CH₃CH(CH₃)OH* → CH₃CH(CH₂)OH* + H* on acac-precovered Rh(111) (1.9 acac/nm²), 1.57 nm² cell, acac: acetylacetonate by harmonic transition-state theory on RPBE//rev-vdW-DF2 (remark: any barrier to entering the layer is left out; may be too fast, as any rise to the separated fragments isn't counted) => log10 of the reactive sticking probability at 300 °C, assuming no blocking by the layer -14.9
non-polar orthorhombic (Pbcn) ZrO2 with Ba on 6.25% of the cation sites and Ta on 12.5% of the cation sites, stress-free, one quasi-random Zr26Ta4Ba2O64 cell by r2SCAN+rVV10 (remark: not checked against measurements) => shortest axis of the pseudocubic unit cell 5.011 Å, middle pseudocubic lattice parameter 5.225 Å, longest pseudocubic lattice parameter 5.630 Å